Calculated properties

| formula | space group | system | theory | remark | result |
|---|---|---|---|---|---|
| baddeleyite-type HfO2 | - | Sr_Hf–Sr_Hf pair | hybrid DFT (HSE06) | the host may rearrange around Sr_Hf–Sr_Hf(0) | metastable transition level above valence band (0/-1) 1.42 eV; metastable transition level below conduction band (0/-1) 4.27 eV |
| wurtzite GaN | P63mc | P on N's site next to interstitial Be | DFT (r2SCAN) | the host may rearrange around P_N–Be_i(0) | metastable transition level above valence band (+1/0) 2.37 eV |
| monoclinic ZrO2 | P21/c | Y_Zr–Ge_Zr pair | hybrid DFT (HSE06) | - | metastable transition level above valence band (-1/-2) 4.26 eV; metastable transition level below conduction band (-1/-2) 0.94 eV; metastable transition level above valence band (-2/-3) 3.67 eV; metastable transition level below conduction band (-2/-3) 1.54 eV |
| alpha-Al2O3 | - | F_O–Cl_O pair | hybrid DFT (HSE06) | - | metastable transition level above valence band (-1/-2) 7.41 eV; metastable transition level below conduction band (-1/-2) 0.70 eV |